| crystal | system | method | remark | adsorption energy (negative if bound) [eV] | change in adsorption energy from the clean surface (positive if weaker) [eV] |
|---|---|---|---|---|---|
| Si2H6 adsorbed on Ru/Si-terminated CsCl-type RuSi(110) precovered with 2.1 tmm per nm² | 0.97 nm² cell, tmm: trimethylenemethane | rev-vdW-DF2 | this method missed its lab check on clean surfaces; an adsorbate has partly split; it may split as it lands | -2.66 | 0.18 |